Computed values

According to r2SCAN+D4, AuCs₂CuSeTe in Cm (1:1 superlattice) has a ΔE_f of -0.8 eV atom⁻¹.
According to optPBE-vdW, AgCaSr in Cmcm (remark: doubtful: it includes the strain energy of another functional's geometry) has a ΔE_f of -0.2 eV atom⁻¹.
At the rSCAN level, AgIr₂PtW₄ in Pmm2 (remark: doubtful: it includes the strain energy of another functional's geometry) shows a ΔE_f of 0.0 eV atom⁻¹.
According to r²SCAN, Cr4Ga in I4/m has a ΔE_f of 0.2 eV atom⁻¹.